DFT results

Within PBE0, AgCd2InS4 [I-42m] (at 6 GPa) is found to have a calculated band gap Eg of 2.57 eV. Ru2PtGa4 [I4/mmm] was studied in DFT-HSE06, where its ΔEf equals -0.54 eV per atom. NbLaCa2O6 [R3] ((0001) plane strained biaxially by +2%, remaining dimensions unchanged) was studied in DFT-r2SCAN, where its lowest optical-branch frequency at the BZ center (negative for an imaginary mode) equals 125.6 1/cm, its average high-frequency dielectric constant equals 4.117, its long-wavelength refractive index n∞ averaged over polarisation directions equals 2.029 and its ne − no equals -0.062. Within DFT-HSE06, BaAu2SiTe4 [I222] is found to have a CBM effective mass of 0.36 m_0. AlZnCuSe3 [Cm] was studied in DFT-r2SCAN, where its CBM effective mass equals 0.14 m_0. Within DFT-HSE06, InVSbF6 [P3] is found to have a magnetic moment per atom of 0.33 Bohr magnetons per atom. Within PET-OMAD-S (machine-learned potential), ordered GaP0.875As0.125 [R3m] is found to have a mean phonon thermal conductivity κph at a temperature of 300 K of 37.74 W/(m K), a 300 K lattice thermal conductivity (LTC) transverse to the c axis of 42.75 W/(m K), a κL along the c axis at 300 K of 27.71 W/(m K) and a lattice thermal conductivity (κxx + κyy + κzz)/3 at 300 K with one isotope per element of 39.59 W/(m K). WTe3Se8 [R-3m] (at 3 GPa) was studied in HISS, where its calculated band gap Eg equals 0.00 eV. Within DFT-HSE06, W3Ta2HfC6 [P4/mmm] is found to have a ΔEf of -0.27 eV per atom. Na2GeBr2Cl2 [Cmmm] was studied in DFT-r2SCAN, where its hole eff. mass (directional harmonic avg.) equals 1.175 m_0 and its ω_max(Γ) of the simulation cell equals 210.7 1/cm. Within PET-OMAD-S (machine-learned potential), NbZr3Ta8 [C2/m] is found to have a speed of sound (shear waves, polycrystal) of 1.228 km s⁻¹ and a θD from the mean sound velocity of 156.9 K. YCaNaF6 [P3] was studied in DFT-PBEsol, where its mean atomic volume equals 12.0 Å³/atom.